Calculated properties

Crystal	Case	Functional	Remark	Result
pristine C54 TiSi2(001)	surface Ti atom (bonded to H and 8 Si, and to Si of the adsorbate; 0.1 Å below the adsorbate-free surface's top heavy atom) beside intact adsorbed SiH2(NHtBu)2, adsorption density 0.64 nm⁻²	r2SCAN ΔSCF on r2SCAN+rVV10 geometries	its lab check passed, but had no case like this; the thin slab distorts; the surface is metastable, as it has a lower form; its calibration, in a metal, may not carry over; at best metastable, as a reacted form is lower	binding energy of the Ti 2p3/2 photoemission line (zero at the Fermi level, calibrated using one measured line) 453.76 eV
hydroxyl-covered anatase TiO2(001) with a terminal OH density of 4.7 × 10¹⁴ cm⁻²	surface Ti atom (bonded to 5 O, and to F of the adsorbate; 1.6 Å below the adsorbate-free surface's top heavy atom) beside reacted HF (split into F (on Ti) and H (on O)), adsorption density 0.78 nm⁻²	HSE06 ΔSCF on r2SCAN+rVV10 geometries	its lab check passed, but had no case like this; the real surface's full reconstruction is left out; its calibration, in a metal, may not carry over; other products may be lower; less sure for a transition metal in a compound	BE(Ti 2p3/2) relative to E_vac of the surface prior to adsorption (single-line experimental calibration) 464.10 eV
bare (100) face of TiN	surface Ti atom (bonded to 5 N, and to C of the adsorbate; 0.1 Å below the adsorbate-free surface's top heavy atom) beside the adsorbed product of the step CCTBA → CO* + C11H10Co2O5* (CCTBA dissociates at its Co-C bond), adsorption density 0.86 nm⁻²	RPBE ΔSCF on r2SCAN+rVV10 geometries	its lab check passed, but had no case like this; its calibration, in a metal, may not carry over; the product may have lower forms	binding energy of the Ti 2p3/2 photoemission line (zero at the Fermi level, calibrated using one measured line) 454.65 eV